Simulation summary

compound & symmetry & functional & result \\
\hline
KAmW2O8 & C2/m & DFT-r2SCAN & average Bader charge of K 0.88 e; average Bader charge of Am 2.26 e; average Bader charge of W 3.06 e; average Bader charge of O -1.16 e \\
Bi$_{3}$AsSe$_{2}$ & C2/c & r2SCAN+rVV10 & average Bader charge of Bi 0.72 e; average Bader charge of As -0.65 e; average Bader charge of Se -0.76 e \\
TlInBi & P-6m2 & r2SCAN+rVV10 & average Bader charge of Tl 0.12 e; average Bader charge of In 0.10 e; average Bader charge of Bi -0.22 e \\
ZrNi$_{2}$Si$_{2}$ & I4/mmm & DFT-r2SCAN & average Bader charge of Zr 1.68 e; average Bader charge of Ni -0.62 e; average Bader charge of Si -0.22 e \\
Ta2SiH & I4/mcm & DFT-r2SCAN & average Bader charge of Ta 0.97 e; average Bader charge of Si -1.29 e; average Bader charge of H -0.66 e \\
monoclinic KZnNpO5 & C2/c & DFT-r2SCAN & average Bader charge of K 0.87 e; average Bader charge of Zn 1.39 e; average Bader charge of Np 2.96 e; average Bader charge of O -1.04 e \\
Zr$_{5}$RuSb$_{3}$ & P6$_{3}$/mcm & DFT-r2SCAN & average Bader charge of Zr 1.24 e; average Bader charge of Ru -1.62 e; average Bader charge of Sb -1.53 e \\
YZn$_{11}$ & I4$_{1}$/amd & DFT-r2SCAN & average Bader charge of Y 1.66 e; average Bader charge of Zn -0.15 e \\
MgAg$_{6}$Zn & P4/mmm & DFT-r2SCAN & average Bader charge of Mg 1.57 e; average Bader charge of Ag -0.31 e; average Bader charge of Zn 0.31 e \\
Sr2Ni5Ga4 & Fmmm & DFT-r2SCAN & average Bader charge of Sr 1.36 e; average Bader charge of Ni -0.50 e; average Bader charge of Ga -0.06 e \\
(NH$_{4}$)$_{2}$MgF$_{4}$ & P2$_{1}$/c & r2SCAN+rVV10 & average Bader charge of N -1.21 e; average Bader charge of H 0.51 e; average Bader charge of Mg 1.79 e; average Bader charge of F -0.87 e \\
MgZnPbAs$_{2}$ & P3m1 & DFT-r2SCAN & average Bader charge of Mg 1.61 e; average Bader charge of Zn 0.48 e; average Bader charge of Pb 0.78 e; average Bader charge of As -1.44 e \\